Simulation summary

With DFT (r2SCAN), we obtain for LiPoSeS [F222] a volume of 23.6 Å³/atom.
With DFT-PBEsol, we obtain for La2ZnGa2 [C2/m] a volume of 23.5 Å³/atom.